amorphous Zr–Co–Fe alloy (66.7 at.% Zr, 16.6 at.% Co and 16.6 at.% Fe); r²SCAN (remark: a learned potential made the glass); harmonic heat capacity (100 K) 0.221 J/(g K); harmonic heat capacity (150 K) 0.265 J/(g K); harmonic heat capacity (200 K) 0.283 J/(g K); harmonic heat capacity (250 K) 0.293 J/(g K); harmonic heat capacity (300 K) 0.298 J/(g K); harmonic heat capacity (400 K) 0.304 J/(g K)
a-SiC (atomic ratio Si:C = 19:81, 2.140 g/cc); r²SCAN+rVV10 (remark: a learned potential made the glass); harmonic heat capacity (100 K) 0.176 J/(g K); harmonic heat capacity (150 K) 0.339 J/(g K); harmonic heat capacity (200 K) 0.498 J/(g K); harmonic heat capacity (250 K) 0.644 J/(g K); harmonic heat capacity (300 K) 0.774 J/(g K); harmonic heat capacity (400 K) 0.985 J/(g K)
a-Ge–Te–Se (21 at.% Ge, 51 at.% Te and 28 at.% Se); r²SCAN+rVV10 (remark: a learned potential made the glass); harmonic heat capacity (500 K) 0.240 J/(g K); harmonic heat capacity (600 K) 0.241 J/(g K)
a-BSiON (21.9 at.% B, 19.5 at.% Si, 32.2 at.% O and 26.4 at.% N); r²SCAN+rVV10 (remark: a learned potential made the glass); harmonic heat capacity (100 K) 0.240 J/(g K); harmonic heat capacity (150 K) 0.397 J/(g K); harmonic heat capacity (200 K) 0.541 J/(g K); harmonic heat capacity (250 K) 0.669 J/(g K); harmonic heat capacity (300 K) 0.782 J/(g K); harmonic heat capacity (400 K) 0.962 J/(g K)
amorphous Zn-doped In2O3 (10 cation % Zn); r²SCAN+rVV10 (remark: a learned potential made the glass); harmonic heat capacity (500 K) 0.420 J/(g K); harmonic heat capacity (600 K) 0.431 J/(g K)
amorphous zinc gallium oxide (Ga/(Zn+Ga) = 0.4); r²SCAN+rVV10 (remark: a learned potential made the glass); harmonic heat capacity (500 K) 0.574 J/(g K); harmonic heat capacity (600 K) 0.591 J/(g K)
a-LaHfON (21.4 at.% La, 16.8 at.% Hf, 53.7 at.% O and 8 at.% N); r²SCAN+rVV10 (remark: a learned potential made the glass); harmonic heat capacity (500 K) 0.330 J/(g K); harmonic heat capacity (600 K) 0.339 J/(g K)
amorphous Al54B26Si20 oxynitride with 50% N; r²SCAN+rVV10 (remark: a learned potential made the glass); harmonic heat capacity (500 K) 1.05 J/(g K); harmonic heat capacity (600 K) 1.12 J/(g K)
amorphous Co–Y–Hf alloy (73 at.% Co, 19 at.% Y and 8 at.% Hf); r²SCAN (remark: a learned potential made the glass); harmonic heat capacity (100 K) 0.217 J/(g K); harmonic heat capacity (150 K) 0.271 J/(g K); harmonic heat capacity (200 K) 0.296 J/(g K); harmonic heat capacity (250 K) 0.310 J/(g K); harmonic heat capacity (300 K) 0.317 J/(g K); harmonic heat capacity (400 K) 0.325 J/(g K)
amorphous aluminum germanium zirconium lanthanum oxide (Ge/(Al+Ge+Zr+La) = 0.3, Zr/(Al+Ge+Zr+La) = 0.19, La/(Al+Ge+Zr+La) = 0.15); r²SCAN+rVV10 (remark: a learned potential made the glass); harmonic heat capacity (500 K) 0.608 J/(g K); harmonic heat capacity (600 K) 0.633 J/(g K)
amorphous silicon boron zirconium oxide (B/(Si+B+Zr) = 0.21, Zr/(Si+B+Zr) = 0.05); r²SCAN+rVV10 (remark: a learned potential made the glass; the cells have voids); harmonic heat capacity (500 K) 0.961 J/(g K); harmonic heat capacity (600 K) 1.03 J/(g K)
amorphous Cu74Y26; r²SCAN (remark: a learned potential made the glass); harmonic heat capacity (500 K) 0.350 J/(g K); harmonic heat capacity (600 K) 0.352 J/(g K)